First-principles data

Formula, Space group, Theory, Result
CdTi₂Mo intermetallic, P4/mmm, GGA-PBEsol, product of resistivity and electron mean free path in the ab plane 11.48 10⁻¹⁶ Ω m²; ρλ figure of merit for c-axis transport 12.48 10⁻¹⁶ Ω m²; VRH Poisson's ratio 0.356; longitudinal wave velocity of the polycrystalline aggregate 4.958 km s⁻¹; shear sound speed (polycrystalline) 2.342 km s⁻¹; θD^el 306.6 K
beryllium mercury zinc telluride BeHg₂ZnTe₄, R3m, GGA-PBEsol, G_VRH 18.34 GPa; Hill Young's modulus EH 48.62 GPa; C11 69.68 GPa; C12 31.70 GPa; C13 31.71 GPa; C33 91.72 GPa